First-principles data

## orthorhombic Sc2NiSb (#38)
HSE06 hybrid DFT results
formation energy per atom: -0.78 eV per atom

## rhombohedral LaPdGaSi (#160)
PET-OMAD-S (machine-learned potential) results
formation energy per atom: -0.86 eV per atom

## tetragonal NbPt4 (#87)
optB86b-vdW results
remark: doubtful: it includes the strain energy of another functional's geometry
formation energy per atom: -0.54 eV per atom

## cubic ordered Ba0.75Ca0.25 (#225)
DFT (PBEsol) results
formation energy per atom: 0.02 eV per atom

## tetragonal ZrTiAg2Si4 (#99)
vdW-DF3-opt2 results
formation energy per atom: -0.32 eV per atom

## Cd3InGa2P3Se3 (Cm)
rMS-RPBEl results
formation energy per atom: -0.38 eV per atom

## tetragonal Zr4CoPd (#123)
r²SCAN+rVV10 results
formation energy per atom: -0.34 eV per atom

## cubic In2Si2O7 (#227)
OFR2 results
formation energy per atom: -2.25 eV per atom

## orthorhombic VMo (#74)
optB88-vdW results
remark: doubtful: it includes the strain energy of another functional's geometry
formation energy per atom: -0.13 eV per atom

## cubic GaAl6BN8 (#216)
DFT (PBEsol) results
formation energy per atom: -1.23 eV per atom

## cubic AgNi (#221)
r²SCAN+rVV10 results
formation energy per atom: 0.37 eV per atom

## rhombohedral NbB3 (#166)
r2SCAN meta-GGA results
formation energy per atom: -0.43 eV per atom

## ZrTaWMo (Pm)
DFT-LDA results
formation energy per atom: 0.03 eV per atom

## orthorhombic Rb2TlI3 (#71)
LAK results
remark: doubtful: it includes the strain energy of another functional's geometry
formation energy per atom: -1.57 eV per atom

## trigonal HgSnS (#156)
MS0 results
formation energy per atom: -0.19 eV per atom

## Al2PSb (Cm)
r2SCAN meta-GGA results
formation energy per atom: -0.45 eV per atom